Task: estimate the r2SCAN+rVV10 result for Pb₂OF₂ (P4₂/mcm).
Answer: enthalpy of formation -2.04 eV per atom

Task: estimate the DFT (r2SCAN) result for Y₂NiOsO₆ (P2₁/c).
Answer: enthalpy of formation -2.49 eV per atom

Q: What does r2SCAN+rVV10 give for MnU₂O₂Te₂ (P4̄m2)?
A: The enthalpy of formation is -2.06 eV per atom.

Task: estimate the HSEsol result for caesium tetraiodoaluminate (CsAlI₄) (Pnna).
Answer: enthalpy of formation -1.14 eV per atom

Q: What does DFT (r2SCAN) give for NaAgTe (P63/mmc)?
A: The enthalpy of formation is -0.63 eV per atom.

Task: estimate the r2SCAN+U+rVV10 result for Rb₂FeCl₄ (I4/mmm).
Answer: enthalpy of formation -1.85 eV per atom

Q: What does hybrid DFT (HSE06) give for zirconium titanate (ZrTiO₄) (I4₁/amd)?
A: The enthalpy of formation is -3.31 eV per atom.
Experiment gives ZrTiO4 (Pbcn) a formation enthalpy of -2024.1 kJ/mol (298 K).

Q: What does r2SCAN+U give for manganese(II) metavanadate (MnV₂O₆) (I4/mmm)?
A: The enthalpy of formation is -2.27 eV per atom.
Measurements on MnV2O6 (C2/m) find a formation enthalpy of -477.9 kcal/mol (powder, 298.15 K, from the elements, solution calorimetry).

Task: estimate the DFT (PBE) result for LiBO (Pnma).
Answer: enthalpy of formation -1.29 eV per atom

Task: estimate the DFT (r2SCAN) result for YTiB₄ (Cmmm).
Answer: enthalpy of formation -0.75 eV per atom

Task: estimate the r2SCAN+rVV10 result for NaNb₃Se₆ (P6̄2m).
Answer: enthalpy of formation -1.10 eV per atom

Q: What does DFT (r2SCAN) give for NaCdSbS3 (C2/c)?
A: The enthalpy of formation is -0.80 eV per atom.

Q: What does DFT (r2SCAN) give for FeScF₆ (R3̄)?
A: The enthalpy of formation is -3.43 eV per atom.

Task: estimate the r2SCAN+rVV10 result for Ca₂ScInSe₄ (Cmmm).
Answer: enthalpy of formation -1.82 eV per atom

Task: estimate the DFT (r2SCAN) result for Mn5Co2Ga (Pmn21).
Answer: enthalpy of formation -0.11 eV per atom

Q: What does DFT (r2SCAN) give for strontium zirconium oxide (SrZrO₃) (R3̄)?
A: The enthalpy of formation is -3.52 eV per atom.
In the lab, SrZrO3 (Pnma) shows a formation enthalpy of -1767.3 kJ/mol (298 K).

Q: What does DFT (r2SCAN) give for LuMnSi (P4/nmm)?
A: The enthalpy of formation is -0.64 eV per atom.

Task: estimate the r2SCAN+rVV10 result for LiZn₄P₃ (I4̄m2).
Answer: enthalpy of formation -0.32 eV per atom

Q: What does DFT (PBE) give for Li3AsO4 (Pmn21)?
A: The enthalpy of formation is -1.93 eV per atom.
In the lab, it shows a formation enthalpy of -1702.4 kJ/mol (298 K).

Task: estimate the DFT (r2SCAN) result for CaNi₂Si₂ (P4/nmm).
Answer: enthalpy of formation -0.63 eV per atom

Q: What does r2SCAN+rVV10 give for Zn₃In₂S₆ (P3m1)?
A: The enthalpy of formation is -0.81 eV per atom.

Task: estimate the DFT (PBEsol) result for PaTcP (P6₃/mmc).
Answer: enthalpy of formation -0.81 eV per atom

Task: estimate the DFT (PBE) result for NiPt₂Zn (I4/mmm).
Answer: enthalpy of formation -0.31 eV per atom

Task: estimate the r2SCAN+rVV10 result for Cs₂PbAc₂S₅ (R3m).
Answer: enthalpy of formation -1.87 eV per atom

Q: What does DFT (r2SCAN) give for BaPdF₄ (Cmc2₁)?
A: The enthalpy of formation is -2.81 eV per atom.

Task: estimate the DFT (PBE) result for KFeS2 (I-42d).
Answer: enthalpy of formation -0.78 eV per atom

Q: What does hybrid DFT (HSE06) give for CsLi(ClO₄)₂ (C2)?
A: The enthalpy of formation is -0.60 eV per atom.

Q: What does r2SCANh give for barium calcium tungsten oxide (Ba₂CaWO₆) (C2/m)?
A: The enthalpy of formation is -3.06 eV per atom.

Task: estimate the r2SCAN+rVV10 result for PrBr3 (P63/m).
Answer: enthalpy of formation -2.20 eV per atom
In experiments on PrBr3 (P63/m), the formation enthalpy is -891.2 kJ/mol (298.15 K).

Task: estimate the DFT (r2SCAN) result for YCuGa (Imm2).
Answer: enthalpy of formation -0.58 eV per atom

Task: estimate the DFT (r2SCAN) result for ThTiO₄ (I4₁/amd).
Answer: enthalpy of formation -3.73 eV per atom

Task: estimate the hybrid DFT (HSE06) result for BaSrSF₂ (P3m1).
Answer: enthalpy of formation -3.33 eV per atom